YRh2Si2 in I4/mmm, tetragonal
functional: r²SCAN
free-carrier plasma frequency: 4.3 eV
vF,rms: 0.50 ×10⁶ m/s
electron–phonon coupling-weighted log-average phonon energy ħω_log: 24 meV
coupling-weighted RMS phonon energy: 31 meV
Eliashberg function moment 2∫ω α²F(ω) dω: 320 meV²
phonon energy ħω where cumulative λ(ω) reaches λ/2: 21 meV